compound & space group & case & theory & remark & result \\
\hline
CoNiRh6 & No. 139 & in the unit cell of CoRh6Pt & GGA-PBEsol & - & DOS within ~0.4 eV of E_F 1.579 states/eV per atom; near-E_F spin polarization -1.95 %; highest spin moment of any atom 1.844 Bohr magnetons \\
CrPTe3 & C2/m & - & LDA & - & DOS within ~0.2 eV of E_F 0.379 states/eV per atom; near-E_F spin polarization -8.60 %; highest spin moment of any atom 2.597 Bohr magnetons \\
cubic perovskite LaNiO3 & - & - & r²SCAN & - & E_f -2.44 eV atom⁻¹ \\
Fe2NiB3 & R32 & on the lattice of Fe2RuB3 & GGA-PBEsol & - & elastic modulus C44 164.6 GPa; highest spin moment of any atom 0.717 Bohr magnetons \\
HfInPd2 & No. 123 & under uniaxial strain of +1.5% in the [100] direction & PET-OMat-S (machine-learned potential) & - & lowest optical phonon frequency at Γ (imaginary shown as negative) 78.04 cm-1 \\
PdS6Ta2 & No. 12 & - & N12 & - & DOS within ~0.2 eV of E_F 0.121 states/eV per atom \\
CsNa2Se3TaTe & No. 8 & - & HSE & - & density 4.267 g cm⁻³; mean NN distance 2.714 Å; cell length a 9.460 Å; lattice parameter b 10.54 Å; lattice constant c 7.218 Å; conventional unit-cell parameter β 128.4 degrees \\
Co6Cu2IrRu6 & No. 8 & under uniaxial strain of -1.6% in the [001] direction & PET-OMat-S (machine-learned potential) & not the ground state & volume 12.5 Å^3/atom \\